Calculations on Al on Ga's site next to Cd on Ga's site in wurtzite GaN [P63mc] (charge 0, spin 1/2, about Cs symmetry, nucleus: Ga with 4 N at 1.94 to 1.95 Å, 3.52 Å from the atom with the most spin) with DD-PBE0 on HSE06 geometries (remark: the isotropic part lacks core polarization) yield a Fermi contact term for ⁶⁹Ga of -15.2 MHz and an axial hyperfine coupling constant b of ⁶⁹Ga (with A∥ = a + 2b) of 0.41 MHz.